First-principles data

When the recoil ejection of Si(CH3) from the surface of Si(111), with one CH3 on each top Si atom (whole Si(CH3) group kicked along the outward surface normal, 3 Si–Si bonds to the surface, group's Si atom 2.30 Å below the topmost atom, 1.15 nm² cell, 0 K) is calculated with PBEsol on r2SCAN geometries (remark: the same calculation in r2SCAN missed its lab check on differences between elements' cohesive energies), the energy to remove a neutral Si(CH3) fragment to infinity without any relaxation is 6.49 eV.